Simulation summary

At the RPBE level, N at 12.7 atoms per nm² sandwiched by CsCl-type RuAl(110) on either side (stacking from bottom to top, close-packed rows parallel) (remark: the same calculation in r2SCAN missed its lab check; an idealized interface; a lower structure may exist) shows a work of separation (at the weakest cut) of 2.25 J/m².